compound & symmetry & system & theory & remark & result \\
\hline
SnZnCrSe4 & Imma & lead substituting for tin, 1 in 4 & DFT-PBEsol & - & density of states N(E) averaged over approximately EF ± 0.4 eV 0.303 states/eV per atom; electron spin polarization in an energy window around EF 19.37 %; net spin magnetization integrated over the cell 10.81 μ_B; highest spin moment of any atom 2.757 μ_B \\
HfMn5O6 & P-6 & - & DFT-PBEsol & not the ground state & formation energy per atom -1.45 eV/atom \\